First-principles data

| formula | symmetry | system | functional | remark | surface formation energy [J m⁻²] |
|---|---|---|---|---|---|
| tetragonal Y4SiGeS2(100) surface | I-4m2 | 11.3 Å thin film | r2SCAN | - | 0.79 |
| orthorhombic NiGe(001) surface | - | 5.7 Å thin film | PBEsol | - | 1.62 |
| PdZn8 | I4/mmm | (110) surface, 11.5 Å film | SevenNet-0 (machine-learned potential) | - | 0.77 |
| rhombohedral VFe4AlSi2(11-20) surface | R-3m | 3.9 Å thin film | PBEsol+SOC | doubtful: it includes the strain energy of another functional's geometry | 2.72 |
| orthorhombic Sn4OF6(001) surface | P212121 | 8.0 Å thin film | r2SCAN | - | 0.18 |
| tetragonal MgPt4Pd4(100) surface | I4/mmm | 8.3 Å thin film | r2SCAN | - | 2.05 |
| Ba6Pt2Au | P-31m | (10-10) surface, 13.7 Å film | WC | doubtful: it includes the strain energy of another functional's geometry | 0.74 |
| tetragonal Mg3IrAu2(110) surface | P4/mmm | 13.4 Å thin film | r2SCAN | - | 1.29 |
| tetragonal TaW4Mo5(110) surface | P4/mmm | 8.9 Å thin film | PBEsol | - | 3.26 |
| SrCuRhSb2 | P4/nmm | (100) surface, 4.5 Å film | r2SCAN | - | 0.64 |
| orthorhombic InGaNSb(100) surface | Pmn21 | 7.6 Å thin film | MACE-MPA-0 (machine-learned potential) | - | 0.27 |
| monoclinic Sr2GaSbP(100) surface | P21/m | 20.9 Å thin film | r2SCAN | doubtful: the cells may differ in a second way, such as a distortion that only some of them made, so their differences needn't come from the stated change | 0.34 |
| cubic Cs2ScAgF6(110) surface | Fm-3m | 12.6 Å thin film | r2SCAN | - | 0.37 |
| Zr2CoS4 | Cm | (010) surface, 8.9 Å film | r2SCAN | doubtful | 0.86 |
| BaAl2Ge2 | I4/mmm | (100) surface, 8.5 Å film | vdW-DF2 | doubtful: it includes the strain energy of another functional's geometry | 0.56 |
| orthorhombic PbCd3Se2Te2(010) surface | Amm2 | 5.0 Å thin film | PET-OMat-S (machine-learned potential) | - | 0.26 |